Simulation summary

When LaY3Sb2Se2 (Pm) (-1% biaxial strain in the (100) plane) is calculated with HSE06 hybrid DFT, the atomic volume is 27.5 Å³/atom.